Computed values

AuIn2 in Fm-3m
functional: PBEsol
density: 10.14 g/cm³
mean distance to the nearest neighbour: 2.830 Å
lattice constant a: 6.537 Å
mean distance from the In site to its 4 nearest neighbours: 2.830 Å
measured: density 10.3 g/cm³, a = 6.515 Å (fluorite type)

hexagonal HgZnTe$_2$ in P6$_3$mc, hexagonal
functional: PBEsol
density: 6.935 g/cm³
mean distance to the nearest neighbour: 2.680 Å
lattice constant a: 4.444 Å
lattice constant c: 14.59 Å
mean distance from the Te site to its 4 nearest neighbours: 2.729 Å